Q: What does r2SCAN give for Sc4PdGe3 in Pmm2?
A: The colour CIELAB (L*) is 74, the colour CIELAB (a*) is 2, the colour CIELAB (b*) is 5 and the colour CIELAB (C*) is 5.

Q: What does r2SCAN give for Ga6Zr2Sc in P6/mmm, #191?
A: The colour CIELAB (L*) is 77, the colour CIELAB (a*) is -1, the colour CIELAB (b*) is 4 and the colour CIELAB (C*) is 4.

Task: estimate the r2SCAN result for Y3TeO7 in Cmcm, #63.
Answer: colour CIELAB (L*) 44, colour CIELAB (a*) -1, colour CIELAB (b*) -5 and colour CIELAB (C*) 5

Q: What does r2SCAN give for Mg2TaPd8 in C2/m?
A: The colour CIELAB (L*) is 82, the colour CIELAB (a*) is -1, the colour CIELAB (b*) is -2 and the colour CIELAB (C*) is 3.

Task: estimate the r2SCAN result for AgAu5Sb6 in C2/m.
Answer: colour CIELAB (L*) 89, colour CIELAB (a*) 4, colour CIELAB (b*) -2 and colour CIELAB (C*) 4

Task: estimate the r2SCAN result for AlPdCa in P-62m, #189.
Answer: colour CIELAB (L*) 84, colour CIELAB (a*) -4, colour CIELAB (b*) 17 and colour CIELAB (C*) 18

Q: What does r2SCAN give for Pd3Rh2La in Cmmm, #65?
A: The colour CIELAB (L*) is 83, the colour CIELAB (a*) is -1, the colour CIELAB (b*) is 5 and the colour CIELAB (C*) is 5.

Q: What does r2SCAN give for Sn2In3RhSr3 in P-62m, #189?
A: The colour CIELAB (L*) is 77, the colour CIELAB (a*) is 2, the colour CIELAB (b*) is 3 and the colour CIELAB (C*) is 4.

Q: What does r2SCAN give for ScZnGa in P-6m2?
A: The colour CIELAB (L*) is 74, the colour CIELAB (a*) is 1, the colour CIELAB (b*) is 5 and the colour CIELAB (C*) is 5.

Q: What does r2SCAN give for In3AuCa2 in Pmm2, #25?
A: The colour CIELAB (L*) is 82, the colour CIELAB (a*) is 3, the colour CIELAB (b*) is 12 and the colour CIELAB (C*) is 13.

Task: estimate the r2SCAN+rVV10 result for Ba2SrPd in Immm.
Answer: colour CIELAB (L*) 77, colour CIELAB (a*) 0.00, colour CIELAB (b*) 5 and colour CIELAB (C*) 5

Task: estimate the r2SCAN result for InPtCoZr in F-43m, #216.
Answer: colour CIELAB (L*) 75, colour CIELAB (a*) -2, colour CIELAB (b*) 0.00 and colour CIELAB (C*) 2

Q: What does r2SCAN give for Mg3Pd7 in C2/m?
A: The colour CIELAB (L*) is 82, the colour CIELAB (a*) is -1, the colour CIELAB (b*) is 3 and the colour CIELAB (C*) is 3.

Task: estimate the r2SCAN result for GaAu6Ba in R-3m, #166.
Answer: colour CIELAB (L*) 83, colour CIELAB (a*) 0.00, colour CIELAB (b*) 5 and colour CIELAB (C*) 5

Q: What does r2SCAN give for PtY4Ge8 in Pmm2, #25?
A: The colour CIELAB (L*) is 76, the colour CIELAB (a*) is 0.00, the colour CIELAB (b*) is 1 and the colour CIELAB (C*) is 1.

Q: What does r2SCAN give for Au2Sr2Ba in P21/m, #11?
A: The colour CIELAB (L*) is 81, the colour CIELAB (a*) is -3, the colour CIELAB (b*) is 15 and the colour CIELAB (C*) is 16.

Q: What does r2SCAN give for Al2GaNi6 in P-3m1, #164?
A: The colour CIELAB (L*) is 79, the colour CIELAB (a*) is 1, the colour CIELAB (b*) is 8 and the colour CIELAB (C*) is 8.

Task: estimate the r2SCAN result for ZrTiSbAs in P-3m1.
Answer: colour CIELAB (L*) 75, colour CIELAB (a*) 2, colour CIELAB (b*) 0.00 and colour CIELAB (C*) 2

Q: What does r2SCAN give for Ga2Zn4Mg in P-1, #2?
A: The colour CIELAB (L*) is 91, the colour CIELAB (a*) is -1, the colour CIELAB (b*) is 0.00 and the colour CIELAB (C*) is 1.

Task: estimate the r2SCAN result for Co2GeS4 in Fd-3m, #227.
Answer: colour CIELAB (L*) 67, colour CIELAB (a*) 4, colour CIELAB (b*) 8 and colour CIELAB (C*) 9

Q: What does r2SCAN+rVV10 give for lanthanum monotelluride in P63/mmc, #194?
A: The colour CIELAB (L*) is 47, the colour CIELAB (a*) is 4, the colour CIELAB (b*) is -14 and the colour CIELAB (C*) is 15.

Task: estimate the r2SCAN result for Pt4TiCa2Si3 in P-4m2, #115.
Answer: colour CIELAB (L*) 74, colour CIELAB (a*) 0.00, colour CIELAB (b*) 1 and colour CIELAB (C*) 1

Q: What does r2SCAN give for Ir3NiLa4 in Pmm2, #25?
A: The colour CIELAB (L*) is 81, the colour CIELAB (a*) is -1, the colour CIELAB (b*) is 1 and the colour CIELAB (C*) is 2.

Q: What does r2SCAN give for ZnInGa5 in P4/mmm?
A: The colour CIELAB (L*) is 96, the colour CIELAB (a*) is -1, the colour CIELAB (b*) is 0.00 and the colour CIELAB (C*) is 1.

Q: What does r2SCAN give for GaZn2Ni2 in C2/m, #12?
A: The colour CIELAB (L*) is 73, the colour CIELAB (a*) is 6, the colour CIELAB (b*) is 2 and the colour CIELAB (C*) is 6.

Q: What does r2SCAN give for TiAgAuZn in F-43m?
A: The colour CIELAB (L*) is 70, the colour CIELAB (a*) is 4, the colour CIELAB (b*) is -6 and the colour CIELAB (C*) is 7.

Q: What does r2SCAN+rVV10 give for MgLa6Te8 in Fm-3m, #225?
A: The colour CIELAB (L*) is 47, the colour CIELAB (a*) is 4, the colour CIELAB (b*) is -15 and the colour CIELAB (C*) is 15.

Q: What does r2SCAN give for SnAlNi in F-43m, #216?
A: The colour CIELAB (L*) is 69, the colour CIELAB (a*) is -1, the colour CIELAB (b*) is -22 and the colour CIELAB (C*) is 22.

Q: What does r2SCAN give for BaRhPdSi2 in I-4m2?
A: The colour CIELAB (L*) is 73, the colour CIELAB (a*) is 5, the colour CIELAB (b*) is 5 and the colour CIELAB (C*) is 7.

Task: estimate the r2SCAN result for Zn2ScY3 in Pmc21, #26.
Answer: colour CIELAB (L*) 78, colour CIELAB (a*) 0.00, colour CIELAB (b*) 4 and colour CIELAB (C*) 4

Task: estimate the r2SCAN result for WRh4Ir2 in C2/m.
Answer: colour CIELAB (L*) 88, colour CIELAB (a*) 1, colour CIELAB (b*) 1 and colour CIELAB (C*) 2

Q: What does r2SCAN give for PdTiHf in I4mm, #107?
A: The colour CIELAB (L*) is 82, the colour CIELAB (a*) is -1, the colour CIELAB (b*) is 2 and the colour CIELAB (C*) is 3.